Calculated properties

| Crystal | Symmetry | System | observed | Theory | Computed bandgap energy [eV] |
|---|---|---|---|---|---|
| Ga₂PdPtLa | No. 129 | - | - | hybrid DFT (HSE06) | 0.00 |
| InPt₂Mg | - | slab cut parallel to the (100) plane, thickness ≈ 8 Å, indexed as {110} in the underlying tetragonal cell, Sn substituted for the outermost In | - | MS-PBEl | 0.00 |
| HfCu₂S₃ | No. 11 | - | - | SOGGA | 0.54 |
| SrRbCl₂Br | No. 127 | - | - | hybrid DFT (HSE06) | 5.90 |
| In₂Ti₃Ta₃ | No. 107 | - | - | DFT (PBEsol) | 0.00 |
| ZnSbI | No. 63 | two-dimensional structure, 2-layer | - | HSE12+SOC | 1.51 |
| Ru₂HfGe | No. 225 | - | - | HSE12s | 0.62 |
| SiGeS₂ | No. 8 | - | - | HISS | 1.00 |
| BiSnNi | - | slab cut parallel to the (112̄0) plane, slab thickness of about 8 Å, indexed in the ordered cell, Sn atoms nearest the surface replaced with In | - | hybrid DFT (HSE06) | 0.00 |
| AgTeI | No. 12 | - | - | DFT (r2SCAN) | 0.78 |
| AuPd₂Ca₃ | No. 123 | (110) face, 7.4 Å thin film | - | HSE12 | 0.00 |
| WTaGe | No. 189 | (101̄0) face, 18.3 Å thin film | - | hybrid DFT (HSE06) | 0.00 |
| dipotassium ditelluride | No. 194 | (112̄0) face, 8.3 Å thin film | - | N12 | 0.78 |
| Cu₃KRb₂P₂ | No. 166 | - | - | hybrid DFT (HSE06) | 2.13 |
| La₆CO₅ | No. 12 | - | - | r2SCAN+D3(BJ)-ATM | 0.00 |
| TiZr₄C₅ | No. 139 | (001) face, 11.5 Å thin film | - | DFT-LDA | 0.00 |
| Zr5S2 | C2/c | (001) surface, 6.4 Å film | - | hybrid DFT (HSE06) | 0.00 |
| Sr2CdO3 | P-3m1 | (11-20) surface, 10.6 Å film | - | optB86b-vdW | 1.51 |
| Al₂Ni₅CoNb₄ | No. 38 | - | - | optB88-vdW | 0.00 |
| La2Sc | - | (110) film, about 10 Å thick, with Y for the outermost La | - | DFT (r2SCAN) | 0.00 |
| Ir₂HfSc | No. 123 | (110) face, 4.4 Å thin film | - | HISS | 0.00 |
| plutonium monotelluride | No. 225 | (110) face, 4.3 Å thin film | - | PBEsol+SOC | 0.00 |
| In₂AuPd₈ | No. 71 | - | - | DFT (r2SCAN) | 0.00 |
| Sc₄SiPS₂ | No. 119 | (100) face, 13.1 Å thin film | - | hybrid DFT (HSE06) | 0.00 |
| CoRuMgSi | No. 216 | (110) face, 10.3 Å thin film | - | hybrid DFT (HSE06) | 0.00 |
| layered RhLiO₂ | - | - | - | DFT (PBEsol) | 1.37 |
| L10 NiMn | P4/mmm | - | NiMn (L1_0, P4/mmm): band gap 0 eV (a metal, no gap) | hybrid DFT (HSE06) | 0.00 |
| CrV₄Ti | No. 12 | (010) face, 6.2 Å thin film | - | hybrid DFT (HSE06) | 0.00 |
| Ga₅FeRu₄ | No. 123 | (101) face, 11.7 Å thin film | - | HSE03 | 0.00 |
| Sn₂NiCu₂Au | No. 12 | (100) face, 6.5 Å thin film | - | HSE03 | 0.00 |
| Sn₂Au₃Sb₂ | No. 12 | (110) face, 12.1 Å thin film | - | BLYP | 0.00 |
| InCuAgY | No. 216 | (110) face, 4.8 Å thin film | - | hybrid DFT (HSE06) | 0.00 |